Calculated properties

Within r2SCAN+U, BiFe(SeO3)3 (space group P2_12_12_1) is found to have an average QTAIM atomic volume of Bi of 18.8 Å^3, an average QTAIM atomic volume of Fe of 7.6 Å^3, an average QTAIM atomic volume of Se of 16.5 Å^3 and an average QTAIM atomic volume of O of 15.2 Å^3. Within DFT-r2SCAN, Ca3PdAg2 (space group P4/mmm) is found to have an average QTAIM atomic volume of Ca of 14.6 Å^3, an average QTAIM atomic volume of Pd of 32.0 Å^3 and an average QTAIM atomic volume of Ag of 33.6 Å^3. Within r2SCAN+U, KFeAs2O7 (space group P-1) is found to have an average QTAIM atomic volume of K of 20.1 Å^3, an average QTAIM atomic volume of Fe of 7.6 Å^3, an average QTAIM atomic volume of As of 7.9 Å^3 and an average QTAIM atomic volume of O of 15.8 Å^3. CuCrSe4 (space group P2_1/c) was studied in DFT-r2SCAN, where its average QTAIM atomic volume of Cu equals 12.4 Å^3, its average QTAIM atomic volume of Cr equals 11.0 Å^3 and its average QTAIM atomic volume of Se equals 23.1 Å^3. Within r2SCAN+U+rVV10, BaFeI4 (space group I4_122) is found to have an average QTAIM atomic volume of Ba of 28.7 Å^3, an average QTAIM atomic volume of Fe of 15.8 Å^3 and an average QTAIM atomic volume of I of 53.9 Å^3. Ti4Nb3 (space group I4/mmm) was studied in DFT-r2SCAN, where its average QTAIM atomic volume of Ti equals 14.5 Å^3 and its average QTAIM atomic volume of Nb equals 21.9 Å^3. ScNiCuIn (space group F-43m) was studied in DFT-r2SCAN, where its average QTAIM atomic volume of Sc equals 10.7 Å^3, its average QTAIM atomic volume of Ni equals 16.8 Å^3, its average QTAIM atomic volume of Cu equals 15.8 Å^3 and its average QTAIM atomic volume of In equals 19.1 Å^3. C14H10Ag2N2O9 (space group C2/c) was studied in r2SCAN+rVV10, where its average QTAIM atomic volume of Ag equals 20.3 Å^3, its average QTAIM atomic volume of C equals 9.2 Å^3, its average QTAIM atomic volume of O equals 15.5 Å^3, its average QTAIM atomic volume of N equals 7.1 Å^3 and its average QTAIM atomic volume of H equals 4.7 Å^3. Within DFT-r2SCAN, La8PdSn2 (space group C2/m) is found to have an average QTAIM atomic volume of La of 30.4 Å^3, an average QTAIM atomic volume of Pd of 34.0 Å^3 and an average QTAIM atomic volume of Sn of 41.1 Å^3. Within DFT-r2SCAN, Er2Cr2C3 (space group C2/m) is found to have an average QTAIM atomic volume of Er of 14.8 Å^3, an average QTAIM atomic volume of Cr of 10.7 Å^3 and an average QTAIM atomic volume of C of 13.6 Å^3. Within DFT-r2SCAN, RbAg2F4 (space group C2/c) is found to have an average QTAIM atomic volume of Rb of 24.8 Å^3, an average QTAIM atomic volume of Ag of 18.1 Å^3 and an average QTAIM atomic volume of F of 14.9 Å^3. Na2GaPuBr6 (space group R3) was studied in r2SCAN+U, where its average QTAIM atomic volume of Na equals 9.9 Å^3, its average QTAIM atomic volume of Ga equals 25.1 Å^3, its average QTAIM atomic volume of Pu equals 21.8 Å^3 and its average QTAIM atomic volume of Br equals 42.7 Å^3. Within r2SCAN+rVV10, Ba8Sb4H2O (space group I4/mmm) is found to have an average QTAIM atomic volume of Ba of 29.4 Å^3, an average QTAIM atomic volume of Sb of 58.0 Å^3, an average QTAIM atomic volume of O of 17.0 Å^3 and an average QTAIM atomic volume of H of 11.2 Å^3. Within DFT-r2SCAN, TiTaNiAu (space group P4mm) is found to have an average QTAIM atomic volume of Ti of 10.3 Å^3, an average QTAIM atomic volume of Ta of 17.4 Å^3, an average QTAIM atomic volume of Ni of 13.3 Å^3 and an average QTAIM atomic volume of Au of 20.7 Å^3. SrW2Si2C (space group P4/mmm) was studied in DFT-r2SCAN, where its average QTAIM atomic volume of Sr equals 16.6 Å^3, its average QTAIM atomic volume of W equals 16.2 Å^3, its average QTAIM atomic volume of Si equals 19.3 Å^3 and its average QTAIM atomic volume of C equals 11.5 Å^3. Sr2Au3Zn2 (space group Cmcm) was studied in DFT-r2SCAN, where its average QTAIM atomic volume of Sr equals 18.8 Å^3, its average QTAIM atomic volume of Au equals 30.1 Å^3 and its average QTAIM atomic volume of Zn equals 17.1 Å^3.